Pt1 Ta5 (100) surface in C2/m, 9.6 Å slab
functional: HISS
calculated VBM–CBM gap: 0.00 eV

Cu1 Nb6 Ni1 (100) surface in I4/mmm, 4.6 Å slab
functional: WC
calculated VBM–CBM gap: 0.00 eV

GaPbIO6 in P312, (11-20) surface, 5.2 Å film
functional: HSEsol
calculated VBM–CBM gap: 3.84 eV

antifluorite Rb2O (110) surface in Fm-3m, 4.7 Å slab
functional: HISS
calculated VBM–CBM gap: 1.96 eV

La1 Li1 Sn2 in Cmcm
functional: r2SCAN+SOC
calculated VBM–CBM gap: 0.00 eV

ordered Cd0.75Hg0.25Te in Amm2
functional: HSE06 hybrid DFT
calculated VBM–CBM gap: 1.22 eV
measured: Cd0.75Hg0.25Te (alloy, F-43m): optical gap = 1.15 eV (film, electrodeposited as x = 0.72, annealed at 300 C with Hg loss, optical absorption)

Pd1 Sc1 Si1, (11-20) film, film thickness ~11 Å, plane indexed on the ordered lattice, Au replacing the outermost Pd atoms
functional: HSEsol
calculated VBM–CBM gap: 0.00 eV

Pt1 S8 Ti1 Zr2 in P2/m
functional: HSE06+D3
calculated VBM–CBM gap: 1.30 eV

ordered W0.75Mo0.25 (100) surface in I4/mmm, 8.9 Å slab
functional: HSE06 hybrid DFT
calculated VBM–CBM gap: 0.00 eV

Au1 Nb10 Pt1 in P-1
functional: r2SCAN meta-GGA
calculated VBM–CBM gap: 0.00 eV

Co7 Fe1 (11-20) surface in P-6m2, 3.7 Å slab
functional: DFT (PBEsol)
calculated VBM–CBM gap: 0.00 eV

Ca8 O10 Pb1 Sn1 in P4
functional: DD-r2SCANH
calculated VBM–CBM gap: 3.79 eV

Nb4CrSi3, (101) film, about 9 Å thick, with Ta for the outermost Nb
functional: HSE06 hybrid DFT
calculated VBM–CBM gap: 0.00 eV

Ni1 P1 Ti1 (001) surface in Pnma, 13.7 Å slab
functional: HSE06 hybrid DFT
calculated VBM–CBM gap: 0.00 eV

Cu1 K2 Se4 V1 in Fddd
functional: HISS
calculated VBM–CBM gap: 2.22 eV

B1 Co1 Ni2 (110) surface in Cmcm, 7.8 Å slab
functional: HSE06 hybrid DFT
calculated VBM–CBM gap: 0.00 eV

Fr2HgF2Cl2 in I4/mmm, (100) surface, 5.0 Å film
functional: HISS
calculated VBM–CBM gap: 5.18 eV

Hf2RuRh in P4/mmm
functional: HSE06 hybrid DFT
calculated VBM–CBM gap: 0.00 eV

alpha-cristobalite BeF2 (001) surface, 8.3 Å slab
functional: GW (G0W0 from r2SCAN)
remark: doubtful
calculated VBM–CBM gap: 12.50 eV

Cd1 Mg2 N2 (110) surface in I4/mmm, 4.4 Å slab
functional: r2SCAN meta-GGA
calculated VBM–CBM gap: 0.87 eV

Al2 As3 In1 (100) surface in Cmc21, 12.3 Å slab
functional: HSE12s
calculated VBM–CBM gap: 2.10 eV

Ag1 Au2 Ge1 Sr1, (010) film, t_film ≈ 9 Å, surface ∥ parent {100}_tet, Pb replacing the outermost Ge
functional: HSE06 hybrid DFT
calculated VBM–CBM gap: 0.00 eV

alpha-cristobalite SiO2 in P41212
functional: HSE06 hybrid DFT
calculated VBM–CBM gap: 7.40 eV
measured: SiO2 (α-quartz, P3121): band gap = 8.9 eV

WPd2Ag in P4/mmm
functional: HSE06 hybrid DFT
calculated VBM–CBM gap: 0.00 eV

As1 C2 Ge1 Zr4 (11-20) surface in P-6m2, 5.0 Å slab
functional: DFT-LDA
calculated VBM–CBM gap: 0.00 eV

As1 B4 P2 Sb1 (11-20) surface in R3m, 6.7 Å slab
functional: HISS
calculated VBM–CBM gap: 1.35 eV

Nb1 Rh5 (100) surface in Cmmm, 3.8 Å slab
functional: r2SCAN meta-GGA
calculated VBM–CBM gap: 0.00 eV

Te1 Ti3 (111) surface in Pm-3m, 11.8 Å slab
functional: HSE06 hybrid DFT
calculated VBM–CBM gap: 0.00 eV

Ba3 Pd2 Zn4 in C2/m
functional: DFT-LDA
calculated VBM–CBM gap: 0.00 eV

In1 N1 Sr1 in P4/nmm
functional: HSE06 hybrid DFT
calculated VBM–CBM gap: 0.00 eV

C1 N1 Ti2 W2 in I-4m2
functional: PBEsol+DMFT
calculated VBM–CBM gap: 0.00 eV

Hf1 Mg1 Pt2 Sb2 in I-42d
functional: HISS
calculated VBM–CBM gap: 0.36 eV